{"compound": "a-In-W-O (In:W = 14:1) containing an H_i defect", "system": "mean over samples", "method": "DD-PBE0 + transition-state theory with r2SCAN prefactors", "remark": "a learned potential made the glass; the activation energy is too high, to judge by measurements on In-Ga-Zn oxides", "activation energy of the defect's diffusivity at charge +1, 100 to 400 °C [eV]": 1.23}
{"compound": "interstitial H in amorphous In-Zn oxide (In:Zn = 1:2)", "system": "156-atom sample no. 3", "method": "HISS + transition-state theory with r2SCAN prefactors", "remark": "a learned potential made the glass; the activation energy is too high, to judge by measurements", "activation energy of the defect's diffusivity at charge +1, 100 to 400 °C [eV]": 1.29, "log D0 (base 10, D0 in cm²/s) from the Arrhenius relation D = D0 exp(-Ea/kT), q = +1, 100 to 400 °C": -0.6}
{"compound": "a-In-Sn-O (In:Sn = 5:1) containing an H_i defect", "system": "155-atom sample no. 5", "method": "r2SCAN + transition-state theory", "remark": "a learned potential made the glass; the activation energy is too high, to judge by measurements on In-Ga-Zn oxides", "activation energy of the defect's diffusivity at charge +1, 100 to 400 °C [eV]": 1.29, "log D0 (base 10, D0 in cm²/s) from the Arrhenius relation D = D0 exp(-Ea/kT), q = +1, 100 to 400 °C": -2.3}
{"compound": "oxygen vacancy in amorphous indium–gallium–zinc oxide (In:Ga:Zn atomic ratio 3:2:1)", "system": "174-atom sample no. 6", "method": "HSE06 + transition-state theory with r2SCAN prefactors", "remark": "a learned potential made the glass; not checked against measurements; corrected for the glass's own relaxation", "activation energy of the defect's diffusivity at charge +2, 100 to 400 °C [eV]": 1.77, "log D0 (base 10, D0 in cm²/s) from the Arrhenius relation D = D0 exp(-Ea/kT), q = +2, 100 to 400 °C": 1.2}
{"compound": "a-In-Ga-O (In:Ga = 1:2) containing an H_i defect", "system": "180-atom sample no. 1", "method": "HSE06 + transition-state theory with r2SCAN prefactors", "remark": "a learned potential made the glass; the activation energy is too high, to judge by measurements", "activation energy of the defect's diffusivity at charge +1, 100 to 400 °C [eV]": 1.28, "log D0 (base 10, D0 in cm²/s) from the Arrhenius relation D = D0 exp(-Ea/kT), q = +1, 100 to 400 °C": -1.8}